Computed values

orthorhombic TiBa₂OS₃ (Immm) / PBEsol+U / harmonic mean of the directional hole effective masses 0.587 m_0 / G_VRH 35.18 GPa / Young's modulus E in the Hill approximation 91.08 GPa / VRH Poisson's ratio 0.295 / polycrystalline longitudinal sound velocity 5.074 km/s
orthorhombic ZnBaOSe (Cmcm) / EV93 / harmonic mean of the directional hole effective masses 0.667 m_0
MgCd4S2Se3 (Imm2) / AM05 / harmonic mean of the directional hole effective masses 0.298 m_0
monoclinic MnCaS₂O₈ (C2/m) / AM05+U+SOC (remark: doubtful) / harmonic mean of the directional hole effective masses 2.230 m_0
rhombohedral strontium gold phosphide (Sr₂AuP) (R3m) / BLYP (remark: doubtful) / harmonic mean of the directional hole effective masses 1.681 m_0
monoclinic calcium tin bromide (CaSnBr₄) (C2/m) / LDA / harmonic mean of the directional hole effective masses 0.713 m_0 / G_VRH 10.32 GPa / Young's modulus E in the Hill approximation 26.64 GPa / VRH Poisson's ratio 0.291
orthorhombic BaHN (Pnma) / SCAN+rVV10 (remark: doubtful) / harmonic mean of the directional hole effective masses 0.927 m_0
trigonal IrLaPoO₆ (P312) / r²SCAN (remark: doubtful) / harmonic mean of the directional hole effective masses 1.552 m_0
Ni4SnSiO8 (F-43m) / PBEsol (remark: doubtful) / harmonic mean of the directional hole effective masses 1.888 m_0
tetragonal calcium iron sulfide (CaFe₂S₄) (I4/m) / MS-PBEl / harmonic mean of the directional hole effective masses 1.269 m_0 / maximum site-projected spin moment 3.425 Bohr magnetons
monoclinic Ag₄Li₄Se₃S (Cm) / PBEsol / harmonic mean of the directional hole effective masses 0.226 m_0 / G_VRH 15.25 GPa / Young's modulus E in the Hill approximation 41.19 GPa / maximum zone-centre vibrational frequency of the computational cell 396.8 cm-1 / LiAgS–LiAgSe mixing energy (Pmn21 endmembers as reference) 1.130 meV per atom / VRH Poisson's ratio 0.350
monoclinic Zn₂SrRbKSe₄ (Cm) / r²SCAN+D4 / harmonic mean of the directional hole effective masses 0.816 m_0
HfFeIrAl (F-43m) / revTPSS / harmonic mean of the directional hole effective masses 0.218 m_0
monoclinic barium calcium platinum oxide (BaCaPtO₃) (C2/m) / r²SCAN+rVV10 / harmonic mean of the directional hole effective masses 1.636 m_0
monoclinic Ga₂Au₂Se₃S (Pm) / HLE17 / harmonic mean of the directional hole effective masses 0.698 m_0
cubic titanium ruthenium iron germanide (TiRuFeGe) (F4̄3m) / r²SCAN / harmonic mean of the directional hole effective masses 0.256 m_0